DFT results

Formula & Space group & Case & lab value & Theory & Remark & Result \\
\hline
RaO & Fm-3m & - & - & GAM & - & Poisson's ratio (Hill average) 0.277; longitudinal speed of sound in a polycrystal 3.465 km/s; transverse speed of sound in a polycrystal 1.924 km/s; elastic Debye temperature 218.8 K \\
cubic BiC2La6Sb & Fm-3m & - & - & hybrid DFT (HSE06) & - & Poisson's ratio (Hill average) 0.233; longitudinal speed of sound in a polycrystal 4.210 km/s; transverse speed of sound in a polycrystal 2.485 km/s; elastic Debye temperature 269.7 K \\
trigonal MnO6RaTe & P312 & - & - & DFT (PBEsol) & - & Poisson's ratio (Hill average) 0.313; longitudinal speed of sound in a polycrystal 5.037 km/s; transverse speed of sound in a polycrystal 2.630 km/s; elastic Debye temperature 355.1 K \\
cubic AgRh7 & Fm-3m & - & - & hybrid DFT (HSE06) & - & Poisson's ratio (Hill average) 0.290; longitudinal speed of sound in a polycrystal 5.851 km/s; transverse speed of sound in a polycrystal 3.182 km/s; elastic Debye temperature 439.4 K \\
cubic F6GaY & Fm-3m & - & - & DFT (PBEsol) & - & Poisson's ratio (Hill average) 0.318; longitudinal speed of sound in a polycrystal 6.580 km/s; transverse speed of sound in a polycrystal 3.397 km/s; elastic Debye temperature 443.4 K \\
Rb2LiGaF6 & Fm-3m & - & - & DFT (PBEsol) & - & Poisson's ratio (Hill average) 0.319 \\
orthorhombic CoNiRuV & Pmmm & - & - & DFT (r2SCAN) & doubtful & Poisson's ratio (Hill average) 0.270; longitudinal speed of sound in a polycrystal 6.384 km/s; transverse speed of sound in a polycrystal 3.583 km/s; elastic Debye temperature 519.7 K \\
cubic LiOsSnV & F-43m & at the lattice parameters of LiNbOsSn & - & DFT (r2SCAN) & - & Poisson's ratio (Hill average) 0.371; longitudinal speed of sound in a polycrystal 4.211 km/s; transverse speed of sound in a polycrystal 1.906 km/s; elastic Debye temperature 254.8 K \\
cubic Cu5La & F-43m & - & Cu5La (Haucke compound, P6/mmm): Debye temperature 258.9 K (polycrystal, calorimetric, low-temperature calorimetry) & hybrid DFT (HSE06) & - & Poisson's ratio (Hill average) 0.384; longitudinal speed of sound in a polycrystal 3.847 km/s; transverse speed of sound in a polycrystal 1.668 km/s; elastic Debye temperature 223.6 K \\
cubic Kr & Fm-3m & - & - & HSE06+D3 & - & Poisson's ratio (Hill average) 0.271 \\
cubic O4PbSr3 & Pm-3m & at the lattice parameters of Sr3CaO4 & - & DFT (r2SCAN) & - & Poisson's ratio (Hill average) 0.285; longitudinal speed of sound in a polycrystal 5.453 km/s; transverse speed of sound in a polycrystal 2.991 km/s; elastic Debye temperature 390.0 K \\
tetragonal AlGa2InSb4 & P-42m & - & - & DFT (PBEsol) & - & Poisson's ratio (Hill average) 0.275; Vickers hardness (empirical estimate) 3.898 GPa; longitudinal speed of sound in a polycrystal 3.966 km/s; transverse speed of sound in a polycrystal 2.211 km/s; elastic Debye temperature 235.4 K \\
antifluorite K2O & Fm-3m & - & - & DFT (r2SCAN) & - & Poisson's ratio (Hill average) 0.302; longitudinal speed of sound in a polycrystal 4.638 km/s; transverse speed of sound in a polycrystal 2.470 km/s; elastic Debye temperature 295.6 K \\
cubic AuNb6Ni & Pm-3 & - & - & DFT (r2SCAN) & - & Poisson's ratio (Hill average) 0.318; longitudinal speed of sound in a polycrystal 5.482 km/s; transverse speed of sound in a polycrystal 2.834 km/s; elastic Debye temperature 367.0 K \\
LaPt4Ag & F-43m & - & - & hybrid DFT (HSE06) & - & Poisson's ratio (Hill average) 0.319; longitudinal speed of sound in a polycrystal 4.109 km/s; transverse speed of sound in a polycrystal 2.118 km/s; elastic Debye temperature 267.2 K \\
SrCaFeH6 & F-43m & - & - & DFT (PBEsol) & - & Poisson's ratio (Hill average) 0.231; longitudinal speed of sound in a polycrystal 5.647 km/s; transverse speed of sound in a polycrystal 3.338 km/s; elastic Debye temperature 508.2 K \\
monoclinic Co2Fe3Mn2 & Cm & - & - & MEAM (force field) & - & Poisson's ratio (Hill average) 0.379; longitudinal speed of sound in a polycrystal 5.162 km/s; transverse speed of sound in a polycrystal 2.282 km/s; elastic Debye temperature 337.8 K \\
cubic KO3Ta & - & - & Poisson's ratio 0.27, Debye temperature 311 K (single crystal) & DFT (PBEsol) & - & Poisson's ratio (Hill average) 0.239; longitudinal speed of sound in a polycrystal 7.323 km/s; transverse speed of sound in a polycrystal 4.289 km/s; elastic Debye temperature 606.8 K \\
CdGa7 & Fm-3m & - & - & GAM & - & Poisson's ratio (Hill average) 0.314 \\
cubic Cu4ZnZr & F-43m & - & - & hybrid DFT (HSE06) & - & Poisson's ratio (Hill average) 0.297; longitudinal speed of sound in a polycrystal 5.072 km/s; transverse speed of sound in a polycrystal 2.727 km/s; elastic Debye temperature 376.9 K \\
TiSb & P213 & on the lattice of ZrSb & - & hybrid DFT (HSE06) & - & Poisson's ratio (Hill average) 0.276; longitudinal speed of sound in a polycrystal 3.779 km/s; transverse speed of sound in a polycrystal 2.104 km/s; elastic Debye temperature 247.3 K \\
monoclinic AlBa2PSn & P21/m & - & - & SG4 & - & Poisson's ratio (Hill average) 0.240; longitudinal speed of sound in a polycrystal 3.055 km/s; transverse speed of sound in a polycrystal 1.787 km/s; elastic Debye temperature 183.2 K \\
VNiSb & P63/mmc & - & - & DFT (PBEsol) & - & Poisson's ratio (Hill average) 0.339; longitudinal speed of sound in a polycrystal 5.259 km/s; transverse speed of sound in a polycrystal 2.597 km/s; elastic Debye temperature 356.1 K \\
cubic BaFeO6ScSr & F-43m & - & - & hybrid DFT (HSE06) & not the ground state & Poisson's ratio (Hill average) 0.242; longitudinal speed of sound in a polycrystal 7.166 km/s; transverse speed of sound in a polycrystal 4.180 km/s; elastic Debye temperature 598.7 K \\